## pristine W(110), reaction [S]* + MoF6 → F* + [S]MoF5* at a full inhibitor layer of butanethiol (bound by BuSH → C4H9* + S* + ½ H2; 2.7 per nm²), cell footprint 1.48 nm²
rev-vdW-DF2//r2SCAN+rVV10 results
remark: not checked against measurements
energy change of reaction from isolated reactants to adsorbed products: -1.18 eV
energy of the separated products relative to the separated reactants: 4.00 eV

## 2H polytype of MoSe2 (P63/mmc) with rhenium replacing 12.5% of the molybdenum (2.0×10²¹ dopant atoms per cm³), layered bulk crystal, periodic neutral dopants, pristine r2SCAN+rVV10 cell, no SOC
LAK on r2SCAN+rVV10 geometries results
remark: not checked against measurements
EV(doped) − EV(undoped) with the host cores aligned: -0.095 eV
retained spectral weight at the valence band maximum (VBM): 95 %
Re character at the top of the valence band: 5.7 %
spin splitting at the top of the valence band (E_minority − E_majority): 0.133 eV
change in CBM energy due to doping, with the host atom cores as reference: -0.101 eV
band-unfolding weight of the CBM state: 88 %

## gas-phase electron-impact dissociative ionization e + W(O)H2 → W(O)H⁺ + H + 2e
ωB97M-V//ωB97X-D3(BJ) results
remark: not checked against measurements
reaction threshold energy from thermochemistry at 0 K: 11.28 eV

## gas-phase reaction Ir(acac)(cod) → Ir(acac) + cod, acac: acetylacetonato, cod: 1,5-cyclooctadiene
a collision-limit estimate on r2SCAN-D4//PBE0-D3(BJ) results
remark: not checked against measurements
log10 of the upper limit to the high-pressure-limit rate constant (s⁻¹) at 200 °C: -33.7
log10 of the upper limit to the high-pressure-limit rate constant (s⁻¹) at 300 °C: -24.2
log10 of the upper limit to the high-pressure-limit rate constant (s⁻¹) at 400 °C: -17.5

## polar orthorhombic (Pca21) HfO2 with Y on 6.25% of the cation sites and compensating vacancies on 1.56% of the O sites, (111) film at 0% biaxial strain, one quasi-random Hf30Y2O63 cell
r2SCAN+rVV10 results
remark: not checked against measurements
εr^S (static, mean): 21.0
out-of-plane static relative permittivity of the film, strain-clamped: 20.8
mean optical dielectric constant: 4.67
static relative permittivity εr along the long axis a at constant strain: 18.6
static dielectric tensor component ε22 at constant strain: 22.4
static relative permittivity εr along the polar c-axis at constant strain: 22.1

## gas-phase negative-ion formation process ZrO + e⁻ → O⁻ + Zr
PBE0-D3(BJ)//ωB97X-D3(BJ) results
remark: not checked against measurements; a ground state's spin is unsure; an atom's spin-orbit lowering may be too small
reaction threshold energy from thermochemistry at 0 K: 6.39 eV

## gas-phase dissociative electron attachment e⁻ + WO2(NEtMe)2 → WO2(NEtMe)⁻ + NEtMe
B2GP-PLYP-D3(BJ)//ωB97X-D3(BJ) results
remark: not checked against measurements
reaction threshold energy from thermochemistry at 0 K: 2.33 eV

## the reaction Ru(C2H5)Cp(CO)2* → Ru(cyclo[CCHCHCHCH])(C2H5)(CO)2* + H* on Ru(0001) precovered with 5.0 C2H5 per nm², 1.59 nm² cell
rev-vdW-DF2 results
remark: the layer rearranges into a higher form than its reference, and a lower one may exist; the search may have missed a lower arrangement of the layer
dTS(C-H), breaking bond: 1.45 Å
magnitude of the imaginary frequency at the transition state in the rigid-slab approximation: 780 cm⁻¹
net Bader charge of the adsorbate at the transition state: -1.31 e
zero-point vibrational energy correction to the forward reaction barrier: -0.18 eV